When Ge₂As₂Te₅ in P-3m1, #164 (under uniaxial strain of -1.5% in the [11-20] direction) is calculated with vdW-DF-cx, the computed band gap is 0.16 eV.